{"compound": "Y4SiGeS2", "space_group": "No. 119", "system": "As_{Ge} center, 1/4 substitution", "method": "DFT (PBEsol)", "density of states within about 0.4 eV of the Fermi level [states/eV per atom]": 0.217}
{"compound": "TiMo3Se8", "space_group": "P-6m2", "method": "r2SCAN meta-GGA", "density of states within about 0.4 eV of the Fermi level [states/eV per atom]": 0.149}